First-principles data

formula	symmetry	method	mean free path at which the normalized cumulative κ$_{ph}$ reaches 0.5 at 300 K in r²SCAN+U BTE calculations [nm]	relative weight of four-phonon processes in the scattering of heat-conducting phonons at 300 K (r2SCAN+U Boltzmann transport) [%]
LuWO4	P2/c	r2SCAN+U	34.3	4.5